| compound | case | theory | remark | dissociation energy at 0 K [eV] |
|---|---|---|---|---|
| the gas-phase dissociation MoF5(NHMe) → MoF5 + NHMe | - | B2GP-PLYP-D3(BJ)//ωB97X-D3(BJ) | not checked against measurements | 2.42 |
| gas-phase dissociation PHMe2 → PMe2 + H | - | r2SCAN-D4//ωB97X-D3(BJ) | not checked against measurements | 3.22 |
| unimolecular gas-phase decomposition of SnH(OH)2 to SnH(OH) + OH | - | ωB97M-V//ωB97X-D3(BJ) | not checked against measurements | 2.36 |
| gas-phase dissociation RuMeCl → RuMe + Cl | - | r2SCAN-D4//ωB97X-D3(BJ) | not checked against measurements; a ground state's spin is unsure | 3.82 |
| gas-phase dissociation TiCp2Cl → TiCpCl + Cp | - | r2SCAN-D4//ωB97X-D3(BJ) | not checked against measurements | 3.61 |
| vapor-phase elimination of atomic Cl from HfHCl2 to give HfHCl | - | ωB97M-V//ωB97X-D3(BJ) | not checked against measurements; spin-contaminated | 5.30 |
| gas-phase dissociation Sb(vinyl)2 → Sb(vinyl) + C2H3 | - | CCSD(T)//ωB97X-D3(BJ) | not checked against measurements | 2.66 |
| gas-phase dissociation AsH(NHMe)2 → As(NHMe)2 + H | - | CCSD(T)//ωB97X-D3(BJ) | not checked against measurements | 2.96 |
| gas-phase dissociation Re(NMe2) → Re + NMe2 | - | ωB97M-V//ωB97X-D3(BJ) | not checked against measurements | 2.17 |
| gas-phase dissociation CoCp(CNMe) → CoCp + CNMe | CNMe: methyl isocyanide | ωB97M-V//ωB97X-D3(BJ) | not checked against measurements | 1.84 |
| gas-phase dissociation IrCp(CO)(NH3) → IrCp(NH3) + CO | - | ωB97M-V//ωB97X-D3(BJ) | not checked against measurements; far from the other functionals | 2.69 |
| gas-phase dissociation GeMe2Br → GeMe2 + Br | - | B2GP-PLYP-D3(BJ)//ωB97X-D3(BJ) | not checked against measurements; a structure keeps a stray imaginary mode | 2.60 |
| unimolecular gas-phase decomposition of Si2HCl5 to SiCl3 + SiHCl2 | parent molecule: pentachlorodisilane | PBE0-D3(BJ)//ωB97X-D3(BJ) | not checked against measurements | 3.15 |
| the gas-phase dissociation CClBrI → CBrI + Cl | - | ωB97M-V//ωB97X-D3(BJ) | not checked against measurements | 3.09 |
| the gas-phase dissociation TaCl5(NHMe2) → TaCl4(NHMe2) + Cl | - | r2SCAN-D4//ωB97X-D3(BJ) | not checked against measurements | 3.86 |
| the gas-phase dissociation GaCl3(CO) → GaCl2(CO) + Cl | - | CCSD(T)//ωB97X-D3(BJ) | not checked against measurements | 4.32 |